Cu2Pt3Ti2 (space group C2/m, monoclinic) by r2SCAN => mean net atomic charge of Ti from Bader analysis 1.61 e, mean net atomic charge of Pt from Bader analysis -1.07 e, mean net atomic charge of Cu from Bader analysis 0.00 e
Fe2CrTi3P6O24 (space group P1, triclinic) by r²SCAN+U => electron effective mass m_e* at 9° to [111] 19 m₀
CrMoV2 (space group Imm2, orthorhombic) by r2SCAN => magnetisation μ_0M 0.031 T, spin polarisation at the Fermi level 8 %
YHoRb2S4 (space group P2/m, monoclinic) by HSE06 (remark: 4f levels left out) => calculated energy band gap 3.23 eV
IrSc6Se2 (space group P-62m, hexagonal) by r2SCAN => hyperbolic bandwidth 0.00 eV, average interband ε₂ between 800 and 2500 nm 33
AlDy (space group Pbcm, orthorhombic) by r2SCAN => interband contribution to ε_2 at 0.5 eV 66, interband contribution to ε_2 at 0.75 eV 48, interband contribution to ε_2 at 1 eV 42, interband contribution to ε_2 at 1.25 eV 31, interband contribution to ε_2 at 1.5 eV 30, interband contribution to ε_2 at 2 eV 19
C16H16CoN2O4 (space group P-1) by r²SCAN+rVV10 => elastic tensor component C44 26.5 GPa, elastic tensor component C55 10.6 GPa, elastic tensor component C66 12.0 GPa, elastic tensor component C14 -2.9 GPa, elastic tensor component C15 -0.7 GPa, elastic tensor component C16 3.2 GPa
HfMnSb (space group Pnma) by r2SCAN => atomic volume 19.1 A^3/atom
V2NbBaO8 (space group C2/m, monoclinic) by r²SCAN+U => average QTAIM atomic volume of Ba 25.9 Å3, average QTAIM atomic volume of Nb 9.3 Å3, average QTAIM atomic volume of V 8.0 Å3, average QTAIM atomic volume of O 17.2 Å3
MgAg6In (space group P4/mmm) by r2SCAN => calculated energy band gap 0.00 eV
Na2Mg3(SO4)3(OH)2·4H2O (space group Cmc2_1, orthorhombic) by r2SCAN => bulk-to-shear modulus ratio 0.95, v_l 4.13 km/s, transverse sound velocity 2.73 km/s, average speed of sound 2.99 km/s, Debye temperature 411 K, minimum lattice thermal conductivity 1.1 W/mK
PaPuGa6 (space group P-6m2) by r2SCAN => reflectance (λ = 450 nm) 52 %, reflectance (λ = 550 nm) 58 %, reflectance (λ = 633 nm) 60 %, reflectance (λ = 650 nm) 60 %